| Formula | Case | Method | Remark | Contact hyperfine coupling to the Zn-67 nucleus [MHz] | Smallest-magnitude principal value of the ⁶⁷Zn hyperfine tensor [MHz] | ⁶⁷Zn hyperfine coupling A$_{yy}$ (intermediate-magnitude principal value) [MHz] | ⁶⁷Zn hyperfine coupling A$_{zz}$ (largest-magnitude principal value) [MHz] |
|---|---|---|---|---|---|---|---|
| amorphous Ga-Zn oxide (Ga:Zn = 1:5) | Zn atom (neighbours O at 1.95, 1.96 and 1.99 Å; nearest metal Zn at 2.86 Å; 1.92 Å from the defect) at an O vacancy (charge +1; the missing O was bonded to 1 Ga and 3 Zn; nearest metals Ga at 1.7 Å, Zn at 1.9 Å, Zn at 2.2 Å, Zn at 2.7 Å and Zn at 3.3 Å) | HSE06 on r²SCAN geometries | not checked against measurements; a learned potential made the glass; the structure isn't a minimum in HSE06; the isotropic part lacks core polarization; this form is never the stable one in HSE06 | 175 | 166 | 167 | 194 |
| a-InGaZnO$_4$ (low density, 4.75 g/cc) | Zn atom (neighbours O at 1.91, 1.96, 1.96 and 2.19 Å; nearest metal Ga at 2.69 Å; 2.92 Å from the defect) at an O vacancy (charge +1; the missing O was bonded to 1 In, 1 Ga and 2 Zn; nearest metals Zn at 2.1 Å, Ga at 2.2 Å, In at 2.4 Å, Zn at 2.9 Å and Zn at 2.9 Å) | LAK on r²SCAN geometries | not checked against measurements; a learned potential made the glass; the isotropic part lacks core polarization; this form is never the stable one in HSE06 | 17.5 | 16.1 | 16.9 | 19.4 |